r2SCAN run on Sc4Ir7Ge6 in Im-3m, #229, Ag dopant on an Ir site (6-fold site), 14.3% Ag doping finished: lattice constant a = 8.235 Å, average nearest-neighbor distance at the 6-coordinate dopant site = 2.659 Å, volume change per atom = 3.302 %
r2SCAN run on Hf5Ir3 in P6_3/mcm, #193 finished: lattice constant a = 7.938 Å, c-axis length = 5.511 Å
r2SCAN run on double perovskite Sr2CoNbO6 in Fm-3m, #225, Rb dopant on a Sr site, 1 of 8 replaced (remark: doubtful: the cells may be in different spin or electronic states, so their differences needn't come from the stated change) finished: lattice constant a = 7.911 Å, average nearest-neighbor distance at the 12-coordinate dopant site = 2.872 Å, volume change per atom = 5.865 %
r2SCAN run on defect chalcopyrite HgAl2S4, Si dopant on an Al site (site 1 of 2), 1 of 10 replaced finished: lattice constant a = 5.677 Å, c-axis length = 9.972 Å, average nearest-neighbor distance at the 4-coordinate dopant site = 2.146 Å, volume change per atom = 0.834 %
r2SCAN run on Hf3Ni4As4 in P1, #1, Si dopant on an As site (site 1 of 4), 1 of 12 replaced finished: lattice constant a = 3.786 Å, length of lattice vector b = 6.369 Å, c-axis length = 7.169 Å, average nearest-neighbor distance at the 7-coordinate dopant site = 2.504 Å, volume change per atom = -0.474 %
r²SCAN+D3(BJ) run on ZnSb2Te in R3m, #160, Se dopant on a Te site, 1 of 7 replaced finished: lattice constant a = 4.211 Å, c-axis length = 24.00 Å, average nearest-neighbor distance at the 3-coordinate dopant site = 2.414 Å, volume change per atom = -1.073 %
r2SCAN run on NiCo2Se4 in I41/amd finished: lattice constant a = 6.947 Å, c-axis length = 9.827 Å
HSE06 run on bromellite (beryllium oxide), Rh dopant on a Be site, 1 of 18 replaced finished: lattice constant a = 2.739 Å, c-axis length = 4.446 Å, average nearest-neighbor distance at the 4-coordinate dopant site = 2.018 Å, volume change per atom = 5.791 %
r2SCAN run on ScPd2In2 in P-3m1, #164 finished: lattice constant a = 4.587 Å, c-axis length = 5.486 Å
r2SCAN run on Pb6S5Te in P-3m1, #164 finished: lattice constant a = 4.290 Å, c-axis length = 21.01 Å
r2SCAN run on Pt2Pd4B in Fddd, In substituting for Pd, 1 in 16 finished: lattice constant a = 5.822 Å, length of lattice vector b = 7.957 Å, c-axis length = 17.30 Å, mean shortest interatomic distance from the doping site = 2.578 Å, volume change per atom = 1.240 %
r2SCAN run on V3Ga2N in P4_132, #213, O dopant on a N site, 1 of 4 replaced finished: lattice constant a = 6.563 Å, average nearest-neighbor distance at the 6-coordinate dopant site = 2.085 Å, volume change per atom = 0.262 %